Calculated properties

ordered Ga0.6Al0.4P0.8Sb0.2 (R3m, rhombohedral)
functional: MACE-MPA-0 (machine-learned potential)
C44: 33.49 GPa
νH: 0.297
calculated Vickers hardness (empirical relation): 5.421 GPa
longitudinal wave velocity of the polycrystalline aggregate: 5.723 km s⁻¹
transverse sound velocity vt of the polycrystalline aggregate: 3.078 km s⁻¹
θD^el: 363.5 K

Cs2Li3GaO4 (Ibam, orthorhombic)
functional: DFT-HSE06
lattice constant a: 5.022 Å
lattice parameter b: 9.985 Å
cell parameter along the c axis: 11.90 Å

Ti2As (P31m, trigonal), Sc-for-Ti substitution (12-fold site), 1/18 substitution
functional: MACE-MPA-0 (machine-learned potential)
substitution energy E_sub: 0.41 eV

Rb3KIn4Sb4H4 (R3m)
functional: DFT-PBEsol
me*: 0.07 mₑ

SrAu3Sn3 (Pmmn), neutral Au vacancy (6-fold site), 28-atom cell
functional: TM
D(E) averaged from about 0.4 eV below to about 0.4 eV above EF: 0.350 states/eV per atom

Zn3Cd2HgTe6 (Cm, monoclinic)
functional: DFT-PBEsol
me*: 0.05 mₑ

γ-molybdenum monocarbide, Pb-for-Mo substitution, 1/18 substitution
functional: SevenNet-l3i5 (machine-learned potential)
substitution energy E_sub: 7.24 eV

Ba2TiSnO6 (Fm-3m, cubic), Al-for-Sn substitution, 1/4 substitution
functional: DFT-r2SCAN
remark: doubtful
total spin magnetic moment of the cell: 0.099 μB
maximum atom-resolved spin moment: 0.014 μB

ZrVB4 (P6/mmm, hexagonal), Nb-for-Zr substitution, 1/4 substitution
functional: DFT-r2SCAN
reflectance (589 nm): 51.51 %
refractive index at a wavelength of 589 nm: 2.434
optical constant k at λ = 589 nm: 2.879
refractive index at a wavelength of 193 nm: 1.939
optical constant k at λ = 193 nm: 1.892

ZrNbMoIr (F-43m, cubic)
functional: DFT-r2SCAN
D(E) averaged from about 0.4 eV below to about 0.4 eV above EF: 0.447 states/eV per atom

BeGeN2 (I-42d)
functional: PET-OMAD-S (machine-learned potential)
VRH shear modulus G: 140.8 GPa
E_Hill: 340.6 GPa
C11: 315.1 GPa
C12: 130.5 GPa
C13: 135.1 GPa
C33: 331.8 GPa

ordered Ga0.4Al0.6Sb0.2P0.8 (Cm, monoclinic)
functional: MACE-MPA-0 (machine-learned potential)
compression modulus: 81 GPa